Computed values

Within r2SCAN+rVV10, TlRhUSe$_3$ in Cmcm is found to have a formation energy from the elements of -0.92 eV atom⁻¹.
SbI$_2$Cl in Imm2 was studied in r2SCAN+rVV10, where its formation energy from the elements equals -0.57 eV atom⁻¹.
C$_{12}$H$_{13}$BF$_2$O$_4$ in P-1 was studied in r2SCAN+rVV10, where its formation energy from the elements equals -0.58 eV atom⁻¹.
Within r2SCAN+rVV10, LiMn2ZrSe6 in P-3m1 is found to have a formation energy from the elements of -1.06 eV atom⁻¹.
Mn3Fe3Si2 in R3m was studied in r²SCAN, where its formation energy from the elements equals -0.20 eV atom⁻¹.
BaPt3As3 in Pm-3n was studied in r²SCAN, where its formation energy from the elements equals -0.68 eV atom⁻¹.
Within r²SCAN, FeRu$_5$Al$_6$ in Immm is found to have a formation energy from the elements of -0.69 eV atom⁻¹.
Within r2SCAN+rVV10, C$_5$H$_{10}$Cl$_3$MoO$_2$ in P-1 is found to have a formation energy from the elements of -0.57 eV atom⁻¹.
Within r2SCAN+U, NaMgVCl$_6$ in P-31c is found to have a formation energy from the elements of -1.85 eV atom⁻¹.
Within r²SCAN, Sr$_2$Pd$_6$ZnAs in C2/m is found to have a formation energy from the elements of -0.60 eV atom⁻¹.
LiVO(PO$_4$)·2H$_2$O in Cmce was studied in r2SCAN+U, where its formation energy from the elements equals -1.93 eV atom⁻¹.
Within r2SCAN+rVV10, potassium hexachlorostannate in P2$_1$/c is found to have a formation energy from the elements of -1.79 eV atom⁻¹. When K2SnCl6 (Fm-3m) is measured, the formation enthalpy is -1477 kJ/mol (298 K).
Within r2SCAN+rVV10, Na$_2$CeNpTe$_4$ in P2/m is found to have a formation energy from the elements of -1.46 eV atom⁻¹.
KCuSbI$_6$ in C2 was studied in r2SCAN+U+rVV10, where its formation energy from the elements equals -0.55 eV atom⁻¹.
Within r²SCAN, Na3Y3TeS8 in R-3m is found to have a formation energy from the elements of -1.70 eV atom⁻¹.
CaSc$_2$Se$_4$ in Fd-3m was studied in r2SCAN+rVV10, where its formation energy from the elements equals -1.97 eV atom⁻¹.
Within r²SCAN, Sc$_2$Ti$_4$Zn$_3$N$_3$ in C2/c is found to have a formation energy from the elements of -1.22 eV atom⁻¹.
Y$_3$Mn$_2$Co$_7$ in R-3m was studied in r²SCAN, where its formation energy from the elements equals -0.12 eV atom⁻¹.
Within r2SCAN+rVV10, InMoS2 in P63/mmc is found to have a formation energy from the elements of -0.67 eV atom⁻¹.
Ca2RhO4 in I41/acd was studied in r²SCAN, where its formation energy from the elements equals -2.24 eV atom⁻¹.
ErBi2O4I in P4/mmm was studied in r²SCAN, where its formation energy from the elements equals -2.12 eV atom⁻¹.
Sr$_2$Cu$_5$Zn$_5$ in Pmmm was studied in r²SCAN, where its formation energy from the elements equals -0.16 eV atom⁻¹.
CoBe$_3$ in I4/mmm was studied in r²SCAN, where its formation energy from the elements equals -0.22 eV atom⁻¹.
Within r2SCAN+U+rVV10, SrMn3I8 in R-3m is found to have a formation energy from the elements of -1.08 eV atom⁻¹.
Na$_3$Ba$_2$SrBiSb$_2$ in Amm2 was studied in r2SCAN+rVV10, where its formation energy from the elements equals -1.02 eV atom⁻¹.
C$_4$H$_{10}$O$_2$SSn in Pnma was studied in r2SCAN+rVV10, where its formation energy from the elements equals -0.40 eV atom⁻¹.
Within r2SCAN+rVV10, BaMgS$_2$ in Cmcm is found to have a formation energy from the elements of -2.05 eV atom⁻¹.
SmAgSi in P-62m was studied in r²SCAN, where its formation energy from the elements equals -0.62 eV atom⁻¹.
SrWN$_3$ in C2/m was studied in r²SCAN, where its formation energy from the elements equals -0.80 eV atom⁻¹.
Cs2CrH5 in P4/mmm was studied in r²SCAN, where its formation energy from the elements equals -0.23 eV atom⁻¹.
LiTlZnTe$_2$ in C2/m was studied in r2SCAN+rVV10, where its formation energy from the elements equals -0.63 eV atom⁻¹.
Pu$_4$C$_2$Br$_5$ in C2/m was studied in r2SCAN+rVV10, where its formation energy from the elements equals -1.39 eV atom⁻¹.